Simulation summary

According to GGA-PBEsol, randomly placed Zr atoms on Al sites in Al (Fm-3m) (12.0 for every 100 atomic sites of the perfect crystal) has a typical distance from Zr to the nearest Zr of 3.04 Å, a typical distance from Zr to the nearest Al of 2.83 Å and a typical distance from Al to the nearest Al of 2.80 Å.